NiScP(100) surface (Pnma), thickness t = 12.5 Å | PBEsol+DMFT | highest long-lived on-site d-electron moment in the paramagnetic (PM) phase 0.071 Bohr magnetons | largest unscreened (instantaneous) d-shell local moment 1.003 Bohr magnetons | quasiparticle mass renormalisation 1.089
AlInSe3 (R3m), two-dimensional (2D) nanosheet, 1L | HSE06+D3(BJ) | calculated electronic band gap 1.7 eV
NiRhMo2(110) surface (Pmmm), thickness t = 4.4 Å | vdW-DF-cx | DOS near E_F (about ±0.2 eV) 1.043 states/eV per atom
TiV2MoO10 (P4), neutral O vacancy (next to 1 Mo), 28-atom cell, from the pure elements | DFT-PBEsol | ΔE_f 4.1 eV
Li2KF3 (I4/mmm), neutral lithium-site vacancy (V_{Li}), pure-element reservoirs, 54-atom supercell | r2SCAN+D3(BJ) | ΔE_f 7.1 eV
4H(b)-TaSe2, chlorine incorporated on the selenium sublattice (Cl_{Se}) (site 1 of 2), 1 in every 24 substituted | DFT-r2SCAN | DOS near E_F (about ±0.4 eV) 0.553 states/eV per atom
Zr2NbRh (P4/mmm) | DFT-r2SCAN | lattice constant a 3.315 Å | c-axis length 6.879 Å | ρ_calc 8.308 g/cm3 | average nearest-neighbour interatomic distance 2.882 Å | minimum interatomic distance 2.856 Å
AlNi4Fe3 (C2/m), gallium incorporated on the aluminum sublattice (Ga_{Al}), 1 in every 4 substituted | DFT-r2SCAN | DOS near E_F (about ±0.4 eV) 0.590 states/eV per atom | electron spin polarization in an energy window around E_F -47.91 % | total spin moment m_s of the cell 44.28 Bohr magnetons | largest local spin magnetic moment μ_spin 3.035 Bohr magnetons
AlCuPdRh (F-43m), neutral rhodium-site vacancy (V_{Rh}), pure-element reservoirs, 32-atom supercell | DFT-PBEsol | ΔE_f 1.5 eV
Ta2VW3 (P4/mmm), (110) surface, 8.9 Å film | DFT-r2SCAN | DOS near E_F (about ±0.2 eV) 0.865 states/eV per atom
Ag2Au2Mg3 (R-3m) | DFT-r2SCAN | volume 18 Å^3/atom
Ga5MoSc2(100) surface (I4mm), thickness t = 9.2 Å | DFT-HSE06 | DOS near E_F (about ±0.2 eV) 0.344 states/eV per atom
Zr5TiZn4 (P4/mmm), neutral Ti vacancy, 40-atom cell, from the pure elements | DFT-r2SCAN | ΔE_f 2.0 eV
Pb5Se4Te(100) surface (I4/mmm), thickness t = 8.7 Å | DFT-r2SCAN | conduction band minimum below the vacuum level 3.6 eV
β-ZnP2 (P21/c), chlorine incorporated on the phosphorus sublattice (Cl_{P}) (site 3 of 4), 1 in every 16 substituted | LAK (remark: doubtful: it includes the strain energy of another functional's geometry) | substitution energy E_sub 0.5 eV
AlMn2B2 MAB phase (Cmmm), nitrogen incorporated on the boron sublattice (N_{B}), 1 in every 10 substituted | DFT-r2SCAN | DOS near E_F (about ±0.4 eV) 0.483 states/eV per atom | electron spin polarization in an energy window around E_F -44.38 % | total spin moment m_s of the cell 26.81 Bohr magnetons | largest local spin magnetic moment μ_spin 2.953 Bohr magnetons
PbAg2Br4 (C2/m) | DFT-r2SCAN (remark: doubtful: it includes the strain energy of another functional's geometry) | ΔH_f -0.8 eV/atom
Mo3VTe8 (P-6m2), neutral V-on-Te antisite (site 1 of 4), 36-atom cell, from the pure elements | rVV10 | ΔE_f 2.7 eV
Sr6IrRhC6P4N2 (Pm) | DFT-PBEsol | ΔH_f -0.3 eV/atom
InCs2Br5 (P4/mmm) | DFT-r2SCAN | Hill shear modulus 5.39 GPa | Hill Young's modulus E_H 13.87 GPa | c11 20.16 GPa | c12 1.64 GPa | c13 5.35 GPa | c33 38.43 GPa
In2Rh4V3Nb (Amm2) | PET-MAD-S 1.6 (machine-learned potential) | polycrystalline transverse sound velocity 2.525 km s⁻¹ | Debye temperature from elastic constants 340.1 K
IrNb4Ti4(100) surface (I4/mmm), thickness t = 9.6 Å | HSEsol | workfunction 3.5 eV
W3HfC4 (P-1), niobium incorporated on the tungsten sublattice (Nb_{W}) (site 2 of 2), 1 in every 12 substituted | DFT-r2SCAN | lattice constant a 3.127 Å | b-axis lattice constant 5.404 Å | c-axis length 5.479 Å | average nearest-neighbor distance at the 6-coordinate dopant site 2.235 Å | volumetric strain based on volume per atom 0.649 %
HfTiCN (P4mm), oxygen incorporated on the carbon sublattice (O_{C}) (site 1 of 3), 1 in every 12 substituted | DFT-r2SCAN | lattice constant a 3.136 Å | c-axis length 13.42 Å | average nearest-neighbor distance at the 6-coordinate dopant site 2.282 Å | volumetric strain based on volume per atom -0.247 %